DFT results

| Formula | Symmetry | System | experimental value | Theory | Result |
|---|---|---|---|---|---|
| MgIn | P4/mmm, tetragonal | under biaxial strain of +1% in the (110) plane | - | DFT (PBE) | strain normal to the (110) plane -0.636 % |
| t-ZrO2 | - | +1.5% equibiaxial strain in (110), other strain components zero | ZrO2 (tetragonal, P42/nmc): smallest direct gap = 5.87 eV (film, nanostructure, 5 nm layers in Al2O3 nanolaminate, Al2O3 absorption subtracted, optical transmission and reflection) | GW (G0W0 from PBE) | calculated smallest direct gap 5.519 eV |